Calculated properties

Q: What does ωB97X-D3(BJ) give for the gas-phase ligand-exchange route leading from CrO₂Cl₂ + SiH₃N(CH₃)₂ to CrO₂(N(CH₃)₂)Cl + SiH₃Cl?
A: The Cr-N bond length in the first product (bond formed by the reaction) is 1.75 angstrom, the MBO(Cr–N) for the new bond in the first product is 1.11, the Hirshfeld charge q(Cr) in the first product is 0.68 e, the r(Si–Cl) for the bond formed in the second product is 2.05 angstrom, the second-product Mayer bond order for the newly created Si–Cl bond is 1.13 and the net charge on Si in the second product from Hirshfeld population analysis is 0.34 e.